Computed values

DFT-PBEsol gives LaGa3 in C2/m a density of states within about 0.2 eV of the Fermi level of 0.237 states/eV per atom, a shear modulus (Hill average) of 51.45 GPa, a Young's modulus (Hill average) of 125.6 GPa, a Poisson's ratio (Hill average) of 0.221, a longitudinal speed of sound in a polycrystal of 4.556 km/s and a transverse speed of sound in a polycrystal of 2.727 km/s.
DFT (r2SCAN) predicts that a (10-10)-oriented surface of RuAl6Si2 in P-62m (11.7 Å slab) has a density of states within about 0.2 eV of the Fermi level of 0.198 states/eV per atom.